First-principles data

[r²SCAN with independent particles and HSE06's gap] Lu2SbSe3I3 (Cm), gap: HSE06, wavelength: 589, thickness: 500: ε∞ (IPA) = 6.88
[r²SCAN+D4 with independent particles and HSE06's gap] ThTeI2 (C2/m), gap: HSE06, wavelength: 589, thickness: 500: ε∞ (IPA) = 6.98